Calculated properties

Q: What does DFT (r2SCAN) give for AlSc3N4 in Cmmm, no. 65?
A: The lattice constant a is 6.217 Å, the lattice constant b is 8.851 Å, the lattice constant c is 3.117 Å, the density is 4.219 g/cm³ and the mean distance to the nearest neighbour is 2.178 Å.

Q: What does DFT (r2SCAN) give for SnSi3 in P-4m2, no. 115 (at 1 GPa)?
A: The lattice constant a is 4.017 Å, the lattice constant c is 5.727 Å, the density is 3.648 g/cm³, the mean distance to the nearest neighbour is 2.428 Å, the shortest distance from Sn to its first shell of neighbours is 2.552 Å and the longest distance from Sn to its first shell of neighbours is 2.552 Å.

Q: What does DFT (r2SCAN) give for Zn2Au2Ba3As4 in P-3m1, no. 164 (uniaxial strain ∥ [1-100]: +3%)?
A: The lattice constant a is 4.570 Å, the lattice constant c is 16.56 Å, the density is 6.994 g/cm³, the mean distance to the nearest neighbour is 2.786 Å, the shortest distance from As to its first shell of neighbours is 2.533 Å and the longest distance from As to its first shell of neighbours is 2.773 Å.

Task: estimate the DFT (r2SCAN) result for beta-CuPd.
Answer: lattice constant a 2.984 Å, density 10.62 g/cm³ and mean distance to the nearest neighbour 2.584 Å
In the lab, it shows a = 2.988 Å (CsCl type).

Task: estimate the DFT (r2SCAN) result for TiPbO3 in P21/m, no. 11.
Answer: lattice constant a 6.200 Å, lattice constant b 3.842 Å, lattice constant c 6.683 Å, density 6.587 g/cm³, mean distance to the nearest neighbour 1.915 Å and β of the conventional cell 106.3 °
Experimentally, TiPbO3 (P4mm) has a density of 7.9 g/cm³ (single crystal).

Task: estimate the hybrid DFT (HSE06) result for stannite-type ZnCu2GeS4.
Answer: lattice constant a 5.307 Å, lattice constant c 10.73 Å, density 4.322 g/cm³, mean distance to the nearest neighbour 2.275 Å, shortest distance from S to its first shell of neighbours 2.243 Å and longest distance from S to its first shell of neighbours 2.367 Å
In experiments on it, a = 5.342, c = 10.513 Å (stannite, 300 K) and the density is 4.354 g/cm³ (stannite, 300 K, X-ray).

Task: estimate the DFT (r2SCAN) result for SnTi2 in P63/mmc, no. 194 (+1.5% (0001) biaxial strain).
Answer: lattice constant a 4.801 Å, lattice constant c 5.593 Å, density 6.380 g/cm³, mean distance to the nearest neighbour 2.780 Å, shortest distance from Ti to its first shell of neighbours 2.772 Å and longest distance from Ti to its first shell of neighbours 3.104 Å
As measured, unstrained SnTi2 (Ni2In type, P63/mmc) has a = 4.653, c = 5.7 Å.

Q: What does DFT-PBEsol give for PdSe2 in P21/c, no. 14 (remark: doubtful: the cell's symmetry or starting geometry may have kept it from a lower structure)?
A: The lattice constant a is 4.086 Å, the lattice constant b is 5.788 Å, the lattice constant c is 5.916 Å, the density is 7.077 g/cm³, the mean distance to the nearest neighbour is 2.440 Å and the β of the conventional cell is 117.6 °.
When PdSe2 (distorted pyrite-type orthorhombic, Pbca) is measured, the density is 6.77 g/cm³.

Q: What does DFT (r2SCAN) give for Sn3Pb3S4Se2 in P3m1, no. 156 (uniaxial strain ∥ [0001]: +2%)?
A: The lattice constant a is 4.186 Å, the lattice constant c is 21.33 Å, the density is 6.482 g/cm³, the mean distance to the nearest neighbour is 2.865 Å, the shortest distance from Pb to its first shell of neighbours is 2.862 Å and the longest distance from Pb to its first shell of neighbours is 3.175 Å.

Q: What does DFT (r2SCAN) give for TiVW in P3m1?
A: The lattice constant a is 4.367 Å, the lattice constant c is 2.760 Å, the density is 10.30 g/cm³ and the mean distance to the nearest neighbour is 2.654 Å.

Q: What does DFT-PBEsol give for Zn4CdO5 in I-4m2, no. 119?
A: The lattice constant a is 3.269 Å, the lattice constant c is 23.44 Å, the density is 6.018 g/cm³ and the mean distance to the nearest neighbour is 1.993 Å.

Task: estimate the DFT (r2SCAN) result for rock-salt MgSe in Fm-3m, no. 225.
Answer: lattice constant a 5.472 Å, density 4.186 g/cm³, mean distance to the nearest neighbour 2.736 Å, shortest distance from Se to its first shell of neighbours 2.736 Å and longest distance from Se to its first shell of neighbours 2.736 Å
Measurements on MgSe (Fm-3m) find a = 5.451 Å (NaCl type) and a density of 4.21 g/cm³ (rock salt).